Task: estimate the r²SCAN result for rhombohedral H₄PbNCl₃ (R3) ([1-100], [0001] shear strain component = +2.25%).
Answer: energy difference ΔE with respect to the unstrained lattice 0.327 meV/atom and τ 0.233 GPa

Task: estimate the LDA result for rhombohedral GeSi₃ (R3m) (-0.8% isotropic strain within the (0001) plane).
Answer: energy difference ΔE with respect to the unstrained lattice 1.710 meV/atom and mean in-plane stress (negative in compression) -1.697 GPa

Task: estimate the r²SCAN result for rhombohedral aluminum carbide (R-3m) (uniaxially strained by -4.5% along [1-100]).
Answer: energy difference ΔE with respect to the unstrained lattice 23.40 meV/atom and uniaxial stress (tension positive) -14.59 GPa

Q: What does SG4 give for tetragonal Rb₂KTeH (P4/mmm) (uniaxially strained by +1% along [100])?
A: The energy difference ΔE with respect to the unstrained lattice is 0.288 meV/atom and the uniaxial stress (tension positive) is 0.309 GPa.